DFT results

According to MACE-MPA-0 (machine-learned potential), triclinic Hf2Nb3V3S12 [P1, No. 1] has an energy of formation of -0.97 eV/atom.
According to PBEsol, MoWO6 [P4/n] (remark: doubtful) has a mean electron mass of 0.25 m_e.